DFT results

Task: estimate the transition-state theory on optB88-vdW//r²SCAN+rVV10 result for the reaction O-H* + B2H6 → O-B2H5* + H2 on dried amorphous SiO2, with strained, exposed Si and 1.4 free OH per nm² (1.45 nm² cell, gas at 10 Pa) (remark: r2SCAN+rVV10 missed its lab check on sticking probabilities; one patch of a glass that a learned potential made; other bonds change too; the slab has a lower form; with estimated vibrations).
Answer: log10 of the first-order rate constant for reaction of the adsorbed species, in s⁻¹, at 250 °C 0.3